DFT results

CsCl-type LaZn [No. 221] by r²SCAN => bulk modulus B0 50 GPa
U2AsN2 [No. 164] by GGA-PBE => magnetic moment per atom 0.59 μB per atom
U2O3Cl4 [No. 12] by r2SCAN+rVV10 => bulk modulus B0 31 GPa
NaGdTiGeO6 [Pc], pair: Gd Na by PET-OMATPES, in a cluster expansion on structures that the potential relaxed and DFT didn't => ordering energy from an MLIP-based cluster expansion -8 meV/atom
Li3La2N3 (lithium lanthanum nitride) [No. 166] by r²SCAN => crystal density 5.36 g cm⁻³, E_hull (compound itself excluded from the hull) 36 meV/atom, cohesive energy Ec 4.32 eV/atom
Cs3Mo2Br9 (cesium molybdenum bromide) [No. 194] by r2SCAN+rVV10 => magnetic moment per atom 0.00 μB per atom
MgMnCl4 (magnesium manganese chloride) [No. 13] by r2SCAN+U+rVV10 => average volume per atom 22.5 Å^3/atom
TiFeOsGe (titanium iron osmium germanide) [No. 216] by r²SCAN => crystal density 11.61 g cm⁻³, E_hull (compound itself excluded from the hull) 108 meV/atom, cohesive energy Ec 5.68 eV/atom
LiNiVO4 (lithium nickel vanadium oxide) [No. 74] by PBE+U => computed direct band gap 2.92 eV
MnCr2O6 [P-31m] by r2SCAN+U => maximum local moment m_max 2.96 μ_B, magnetization 0.98 T, magnitude of the spin polarization at the Fermi level 100 %, energy of the lowest non-ferromagnetic order relative to the ferromagnetic state 22.9 meV per magnetic atom
Sr2B2O5 [No. 2] by r²SCAN => computed Eg 4.61 eV
Heusler Rh2CuSn [Fm-3m] by the RPA on formation and cohesion (on PBEsol's orbitals) (remark: from white Sn) => RPA-calculated E_form -0.42 eV/atom
intermetallic KBaBi [No. 129] by r²SCAN => magnetic moment per atom 0.00 μB per atom
CrCl (chromium chloride) [No. 13] by r2SCAN+U => crystal density 3.40 g cm⁻³
BiCdS2Cl [No. 62] by derived from G0W0 from HSE06 => one-shot GW bandgap correction ΔEg on top of HSE06 0.38 eV
TiNiGa [P-62m] by r²SCAN => maximum local moment m_max 0.16 μ_B, magnetization 0.09 T, magnitude of the spin polarization at the Fermi level 52 %, energy of the lowest non-ferromagnetic order relative to the ferromagnetic state 2 meV per magnetic atom
MnBr2 [Pnnm] by r2SCAN+rVV10 => crystal density 4.62 g cm⁻³, cohesive energy Ec 3.33 eV/atom [measured: MnBr2 (P-3m1): cohesive energy = 3.09 eV per atom (heats of formation); MnBr2 (hexagonal, P-3m1): density = 4.38 g/cm³]
LuCoAl [R-3m] by r²SCAN => maximum local moment m_max 1.63 μ_B, magnetization 0.00 T, magnitude of the spin polarization at the Fermi level 0.0 %, energy of the lowest non-ferromagnetic order relative to the ferromagnetic state -8 meV per magnetic atom
Cs2TaCl6 (cesium tantalum chloride) [No. 225] by rev-vdW-DF2 => hydrolysis energy (forming HCl) -0.69 eV per H₂O
PHF2 [P212121] by r2SCAN+D4 => computed direct band gap 3.54 eV
Zr8O3 (zirconium oxide) [No. 139] by r²SCAN => crystal density 6.82 g cm⁻³, E_hull (compound itself excluded from the hull) 74 meV/atom, cohesive energy Ec 6.49 eV/atom, electronic density of states at the Fermi level N(EF) 0.63 per eV per atom
intermetallic Zr2Fe3Co [No. 166] by GGA-PBE => magnetic moment per atom 0.00 μB per atom
Ba2CuZn2Sb3 (barium copper zinc antimonide) [No. 194] by HSE => magnetic moment per atom 0.00 μB per atom
BiSbIBr [No. 12] by HSE => computed Eg 1.07 eV
Mn2O3 (manganese oxide) [No. 15] by r2SCAN+U => crystal density 4.95 g cm⁻³, E_hull (compound itself excluded from the hull) -11 meV/atom [measured: Mn2O3 (phase not stated): density = 4.9 g/cm³]
BaPtO3 [P63/mmc] by r²SCAN => E_f -1.63 eV/atom
ScTaN2 (scandium tantalum nitride) [No. 194] by r²SCAN => crystal density 9.84 g cm⁻³, E_hull (compound itself excluded from the hull) -77 meV/atom, electronic density of states at the Fermi level N(EF) 0.01 per eV per atom
FeCl2 (iron chloride) [No. 12], double counting: following, kelvin: 600 by PBEsol+DMFT at 600 K => magnetic-ion contribution to the states at the poorer edge of that gap 94 %
TlVCl3 (thallium vanadium chloride) [No. 194] by GGA-PBE => magnetic moment per atom 0.00 μB per atom
ZnCrVO5 [C2/c] by r2SCAN+U => crystal density 4.34 g cm⁻³
Co21Os2B6 (cobalt osmium boride) [No. 225] by r²SCAN (remark: the magnetic order is undecided) => magnetic moment per atom 0.98 μB per atom
C2PN3Cl4 [No. 63] by r2SCAN+D4 => E_latt 86.3 kJ mol⁻¹